Simulation summary

NiBeSi (Pnma) was studied in r²SCAN, where its shear modulus G equals 97 GPa and its modulus of elasticity equals 246 GPa.
Within PBE+MBD, Se8IBr (P1, no. 1) (scheme: MBD, parts: molecules) is found to have a volume calculated with PBE plus many-body dispersion (MBD) of 28.89 Å3/atom and a lattice energy E_latt at the PBE+MBD level of 157.6 kJ/mol.
EuPdGaSn (Cmc21) was studied in r²SCAN, where its density equals 8.42 g/cm^3, its formation energy with respect to competing phases equals 29 meV per atom, its cohesive energy Ec equals 3.82 eV/atom and its electronic DOS g(EF) equals 0.54 per eV per atom.
Within r²SCAN, LiV2H4 (C2/m, no. 12) (no spin) is found to have a ΔHf of -0.19 eV/atom.
CoWCl5 (Cmme, no. 67) was studied in r2SCAN+U+rVV10, where its theoretical minimum vertical gap between the valence and conduction bands equals 3.07 eV.
Within r2SCAN+rVV10, KTlNi2Cl6 (Fm-3m, no. 225) is found to have a magnetization M of 0.00 Bohr magnetons per atom.
Cs2Rb2IrO4 (C2/m) was studied in r²SCAN, where its cell volume per atom equals 22.9 Å3/atom.
LiCuGe (P-6m2) (no spin) was studied in r²SCAN, where its ΔHf equals -0.19 eV/atom.
Within r²SCAN, MgReO3 (R-3, no. 148) is found to have a cell volume per atom of 10.4 Å3/atom.
CoSbAs (P21/c, no. 14) was studied in r²SCAN, where its ΔHf equals -0.21 eV/atom.
Within r²SCAN, AgPdF4 (P21/c, no. 14) is found to have a magnetization M of 0.00 Bohr magnetons per atom.
Within r2SCAN+rVV10, PbAs2O6 (P-31m) is found to have a ΔHf of -1.45 eV/atom.